First-principles data

Compound	Symmetry	Method	Remark	Formation energy [eV/atom]
In4Al2P3As3	Cm	r2SCAN	doubtful: it includes the strain energy of another functional's geometry	-0.5
Li₄Mn₃O₈	R3̄m, no. 166	PBE+U	-	-2.1
La₃NdCr₄O₁₂	Pm, no. 6	PBE+U	-	-3.2
Ta₅As₄	I4/m, no. 87	PBE	-	-0.5